Computed values

Compound; System; Functional; Remark; Result
HF-covered MgO(100) (17.0 HF/nm², initially bare); 1.41 nm² cell; rev-vdW-DF2//r2SCAN+rVV10; a rebuilt layer, which a real surface needn't reach; vacuum potential energy step change from the unmodified surface, relative to the deep-slab potential 2.15 eV
β′-AgCd; -; RPBE; "not checked against measurements; the lattice has imaginary phonons at 295 K in one or more functionals"; "combined area of the spin-up and spin-down Fermi surfaces 32.4 Å⁻²; ⟨vF⟩ 15.0 ×10⁵ m/s; density of states at the Fermi level 0.276 states/(eV atom)"
Ti(N(CH3)2)2Cp adsorbed on Si-terminated TiSi(210) (axes b < c < a); -; r2SCAN+rVV10//rev-vdW-DF2; the same calculation in rev-vdW-DF2 missed its lab check; formation energy (reference phases: Ti(s), CH4(g), NH3(g), H2(g)) 6.64 eV
CH3NH(ads) → CH3N(ads) + H(ads) on Al-terminated Al3Ta(110); -; optB88-vdW//rev-vdW-DF2; not checked against measurements; energy change of the surface reaction, each species adsorbed on its own 0.29 eV
bare Ru(0001); full inhibitor layer of diethyl disulfide (bound by Et2S2 → 2 C2H5S*), 1.57 nm² cell, 2.5 molecules per nm²; r2SCAN+rVV10; -; "widest opening diameter with the most weakly bound molecule removed 5.0 Å; van der Waals footprint of the molecules as a fraction of the surface area 0.94; maximum gap diameter, d_max 1.0 Å; ⟨z_top⟩ of the adsorbed molecules relative to the surface 5.0 Å"
Te-substituted Hf0.5Zr0.5O2 with the tetragonal P42/nmc structure and an Te cation fraction of 3.12%; stress-free, one quasi-random Zr16Hf15TeO64 cell; DFT-PBEsol; not checked against measurements; mean high-frequency relative permittivity 5.49
Cu(110) with one Cu atom 3.7 Å below the surface replaced by P; -; RPBE on rescaled rev-vdW-DF2 geometries; the same calculation in rev-vdW-DF2 missed its lab check on pure metals; substitution energy of P for Cu (P referenced to gas-phase PH3 minus 3/2 H2, Cu to solid Cu) 0.37 eV
amorphous InGaZnO4 of low density (4.75 g/cm³); "O atom (neighbours Ga at 1.85 Å (which has 4 O), Zn at 1.89 Å (3 O), In at 2.27 Å (4 O); 3.57 Å from the defect) at an O vacancy holding one H (charge 0; as H on metal; the missing O was bonded to 2 In and 1 Ga; nearest metals Ga at 1.7 Å, In at 2.7 Å, Zn at 3.3 Å, Ga at 3.3 Å and In at 3.4 Å)"; HSE06 on r2SCAN geometries; "not checked against measurements; a learned potential made the glass"; "¹⁷O isotropic hfcc -68.9 MHz; oxygen-17 principal hyperfine parameter A of smallest magnitude -57.3 MHz; principal ¹⁷O HFCC (middle in magnitude) -57.7 MHz; ¹⁷O hyperfine principal value (largest in magnitude) -91.6 MHz"
subsurface N interstitial at the Si-terminated (112) surface of tetragonal MoSi2; 1.2 N atoms/nm², most stable site up to 2.15 Å deep; rev-vdW-DF2; -; "largest shift in a host atom's position 0.65 Å; host-lattice strain energy 1.57 eV"
HCOOH on the pristine trigonal α-quartz SiO2 (0001) surface closed by siloxane bridges; coverage 0.70 per nm², intact; ωB97M-V//r2SCAN+rVV10; not checked against measurements; binding energy to the surface (negative if bound) -0.36 eV
wurtzite GaN with 12.5% Li and 12.5% Nb on the cation sublattice; stress-free, one quasi-random Ga36Li6Nb6N48 cell, lowest unconstrained path found for polarization reversal in 48 formula units; r2SCAN+rVV10; the saddle is unconfirmed; "transition-state volume per cation 23.68 Å3; c/a (TS) 1.579; computed bandgap energy (at the transition state) 0.4 eV"
NiSi2; (331) surface, fluorite structure, unreconstructed, terrace ending in a whole Si-Ni-Si layer, vicinal to (111), third lowest-energy edge termination in PBEsol at midway chemical potentials, whose least coordinated atom is Si with 4 neighbours, with 1 more Si atom per period than the crystal and its terraces would have; LDA on rescaled PBEsol geometries; not checked against measurements; surface formation energy (chemical potentials midway between the pure elements' limits) 1.7 J m-2